Calculated properties

Calculations on the reaction O-H* + SiMe3(OMe) + NH3 → O-SiMe3* + MeOH + NH3 (first ligand exchange) on alpha-cristobalite SiO2 (101) surface, single silanol coverage 4.9 /nm² (1.63 nm² cell) with RPBE//r2SCAN+rVV10 (remark: r2SCAN+rVV10 missed its lab check on barriers; a higher saddle may lie on the way; a lower path may exist; the saddle covers only a later part of the step; the saddle covers only part of the step) yield a reverse activation energy from the adsorbed products of 1.29 eV. With DFT (r2SCAN), we obtain for the recoil ejection of HfBr from the surface of a-HfO2 carrying 6.7 OH nm⁻², 1.7 nm⁻² of which were then replaced by Br (kick along the outward normal to the group HfBr as a whole, which has 5 Hf-O bonds to the surface and whose Hf lies 2.58 Å below the highest atom, 1.19 nm² cell at 0 K) (remark: a learned potential made the glass) a mean length of its Hf-O bonds to the surface before the kick of 2.14 Å, a Hf-Br bond distance internal to the group, pre-kick of 2.61 Å, a sum of Bader charges over the group's atoms prior to recoil of 1.88 e, a Bader partial charge on the recoil hafnium atom before it is kicked of 2.56 e and a mean Bader charge on the bonded O neighbors before the kick of -1.32 e.